Computed values

[hybrid DFT (HSE06)] WAgCu (110) surface (space group I4mm), 13.5 Å thick film (remark: doubtful: it includes the strain energy of another functional's geometry): surface energy = 1.85 J/m²
[DFT (PBEsol)] ordered Ta0.5Nb1.5CN (space group P-6m2), v_Ta×, 32 atoms per supercell, pure elements as reference: formation energy = 4.64 eV
[DFT (PBEsol)] YScSi (100) surface (space group I4/mmm), 6.3 Å thick film: surface energy = 1.47 J/m²
[PBEsol+DMFT] Ba3CaRu2O9 (space group P63/mmc), Mo substituting for Ru, 1 in 4 (remark: not the ground state): largest lasting moment of a d shell in the paramagnet = 1.633 μB, largest instantaneous moment of a d shell = 2.169 μB
[DD-r2SCANH] rhombohedral Bi2Se3 (space group R-3m), K_Bi, 1 out of 14: calculated widest gap near the Fermi level = 0.931 eV [experiment: undoped Bi2Se3 (tetradymite type, R-3m): band gap 0.28 eV]
[AM05] Mg2SnZnO4 (space group Pm), neutral Zn-on-Mg antisite (site 1 of 2), 32-atom cell, from the pure elements (remark: doubtful: it includes the strain energy of another functional's geometry): formation energy = 2.39 eV
[DFT (PBEsol)] Sr2ScBiO6 (space group P21/c) (remark: without LO-TO splitting): highest zone-center phonon frequency = 676 cm⁻¹
[DFT (PBEsol)] InGa5Te3Se3, v_Se× (site 1 of 3) in a sheet, 36-atom simulation cell (remark: doubtful): electron affinity = 3.66 eV